Simulation summary

slab model of the orthorhombic Pca21 Hf0.5Zr0.5O2 (110) surface (free-standing, 8 cation layers), polar axis: c, cation order: alternating Hf/Zr planes, cell: 1×2, adsorbates: none; one-shot HSE06 on r2SCAN+rVV10 orbitals and geometries (remark: not checked against measurements; the k-mesh can miss a band edge); electron affinity (from the bulk band edge, mean of both faces): 1.07 eV
free-standing HfO2 slab (parent phase: monoclinic P21/c, orientation: (110), cation layers: 8), pristine surfaces, ε_biaxial = -1.5%; HSE06 on r2SCAN+rVV10 geometries (remark: not checked against measurements; the k-mesh can miss a band edge); electron affinity (from the bulk band edge, mean of both faces): 1.15 eV
unsupported (110) nanosheet comprising 6 cationic layers of t-ZrO2 (P42/nmc), top and bottom surfaces each with 2 HF added per 26 Å², Miller indices of the 3.6 × 3.6 × 5.2 Å cell; one-shot HSE06 on r2SCAN+rVV10 orbitals and geometries (remark: not checked against measurements; sensitive to the arrangement of H; the k-mesh can miss a band edge); electron affinity (from the bulk band edge, mean of both faces): 2.51 eV